First-principles data

r2SCAN+rVV10 gives the band of the bend of OH bonded to Si (mixed with the Si-O stretch of OH bonded to Si; motion of the slab's own bonds; the lower in wavenumber of 2 such; 4 modes per cell) at the reacting site after the step O-MoOCl3* + H2O → O-MoOCl2(OH)* + HCl (earlier: MoOCl4 binds at O-H and loses Cl as HCl) on α-cristobalite SiO2(101) with 4.9 single silanols per nm² (1.6 nm² cell) (remark: the product may have lower forms) a band composition (share of the assigned motion) of 55 %.